Calculated properties

crystal & space group & theory & result \\
\hline
C14H14O4 & P-1 & r²SCAN+rVV10 & nearest neighbours (H–O) 0.98 Å; nearest neighbours (C–H) 1.08 Å; nearest neighbours (C–O) 1.27 Å; nearest neighbours (C–C) 1.37 Å \\
Sr2CaWN4 & Pmn21 & r2SCAN meta-GGA & nearest neighbours (W–N) 1.84 Å; nearest neighbours (Ca–N) 2.25 Å; nearest neighbours (Sr–N) 2.40 Å \\